Computed values

| Crystal | Symmetry | Case | Method | Remark | Cell volume per atom [Å3/atom] |
|---|---|---|---|---|---|
| Mg$_3$HfRh$_8$ | P3m1, no. 156 | - | MACE-MPA-0 (machine-learned potential) | - | 16.1 |
| Pb$_3$SnS$_4$ | Pm$\bar{3}$m, no. 221 | - | MN15 | - | 26.1 |
| Rh2CoAl2 | I4/mmm | - | PET-OMat-S (machine-learned potential) | - | 13.7 |
| CaCu$_2$O$_2$ | I4$_1$/amd, no. 141 | - | vdW-DF-C09 | - | 12.8 |
| β-RbCrCl3 | C2/m | - | GGA-PBEsol | - | 25.6 |
| Ga2Al2N3P | R3m | - | PET-MAD-S 1.6 (machine-learned potential) | - | 12.7 |
| ordered Zn$_{1.5}$Cd$_{0.5}$GaNO$_2$ | P1, no. 1 | [100] axis strained uniaxially by -1.5% | r²SCAN | - | 12.3 |
| K2BrI | P4/mmm | - | GGA-PBEsol | - | 39.1 |
| Cu$_2$CoSiSe$_4$ | Pmn2$_1$, no. 31 | - | GGA-PBEsol | not the ground state | 20.1 |
| SiBiSe$_3$ | R$\bar{3}$, no. 148 | - | LDA | - | 25.7 |
| MgLaPd2 | R-3m | - | r²SCAN | - | 21.8 |
| Pd$_3$Te$_8$ | R$\bar{3}$, no. 148 | [0001] axis strained uniaxially by +0.8% | GGA-PBEsol | - | 24.6 |
| Sc2Cu2In | P4/mbm | - | LAK | - | 18.8 |
| ordered SnS$_{0.8}$Se$_{1.2}$ | P3m1, no. 156 | - | r2SCAN+D3(BJ) | - | 24.9 |
| Sc$_3$HfCd$_4$ | P4/mmm, no. 123 | - | MACE-MPA-0 (machine-learned potential) | - | 22.0 |
| YCo2Ga2 | I4/mmm | - | r²SCAN | - | 15.9 |